DFT results

r2SCAN+rVV10 gives Fe2CoPt3 [P2/m] a density of states within about 0.2 eV of the Fermi level of 0.614 states/eV per atom, a spin polarisation near the Fermi level of -57.57 % and a largest spin moment on one atom of 3.294 μB. r²SCAN gives ZrSrSb₂ [R3̄m] (at the lattice parameters of SrTiSb₂) a mean distance to the nearest neighbour of 2.991 Å and a mean distance from the Zr site to its 6 nearest neighbours of 2.917 Å. r2SCAN+D3(BJ) predicts that ReNb₂S₄Se₂ [P3m1] has a calculated band gap of 0.00 eV. r2SCAN+rVV10 predicts that ε-Ni₃N ((101̄0) biaxial strain, ε∥ = +3%, ε⊥ = 0) has a density of states within about 0.2 eV of the Fermi level of 0.623 states/eV per atom. GGA-PBEsol predicts that VAu2 [Immm] (on the lattice of TaAu2) has a density of states within about 0.2 eV of the Fermi level of 1.093 states/eV per atom, a mean Fermi velocity of 2.265 10⁵ m/s, a spin polarisation near the Fermi level of 34.01 % and a largest spin moment on one atom of 0.328 μB. SOGGA11 gives PbCo₂La₂Ge₃Si₂ [Iba2] a density of states within about 0.4 eV of the Fermi level of 0.396 states/eV per atom. HSE predicts that RhSn2 [I4/mcm] (+2% biaxial strain in the (110) plane) has a calculated band gap of 0.00 eV. In experiments on unstrained RhSn2 (C16, I4/mcm), the band gap is 0 eV (a metal, no gap). r2SCAN+D3(BJ) gives In3Te4 [R-3m] (-0.8% uniaxial strain along [1-100]) a calculated band gap of 0.00 eV.